Computed values

- isolated Mo adatom on Mo(110) with 0.25 ML of Ga substituted into the surface layer: transition-state theory on RPBE with r2SCAN+rVV10's prefactor (remark: not checked against measurements; the added element's arrangement is assumed; the prefactor is assumed, and may be tenfold off) exchange rate per path with a surface atom at 25 °C 3.5e-06 s⁻¹, exchange rate per path with a surface atom at 100 °C 0.014 s⁻¹, exchange rate per path with a surface atom at 250 °C 170 s⁻¹, exchange rate per path with a surface atom at 400 °C 33000 s⁻¹
- single adatom of Ru on Cu(100) with one quarter of its top-layer sites taken by Mo: transition-state theory on RPBE with PBEsol's prefactor (remark: not checked against measurements; the added element's arrangement is assumed; the prefactor is assumed, and may be tenfold off) exchange rate per path with a surface atom at 25 °C 3.0 s⁻¹, exchange rate per path with a surface atom at 100 °C 940 s⁻¹, exchange rate per path with a surface atom at 250 °C 660000 s⁻¹, exchange rate per path with a surface atom at 400 °C 2.5e+07 s⁻¹